First-principles data

r²SCAN run on Ruddlesden-Popper Ba2SnO4 (I4/mmm), (001) surface finished: IP = 3.84 eV
r²SCAN run on Cd5 S1 Se4 (R3m), (11-20) slab finished: IP = 5.99 eV
r²SCAN run on LaRhO3 (Pnma), (100) surface finished: IP = 4.32 eV
r²SCAN run on K1 Li1 O3 Ti1 (Cmcm), (110) slab finished: IP = 4.98 eV